RaAs2O6 (P-31m)
functional: HSE06
V/N: 14.0 Å^3/atom

Ca3N2 (P6_3/mmc)
functional: PET-OMAD-S (machine-learned potential)
V/N: 18.6 Å^3/atom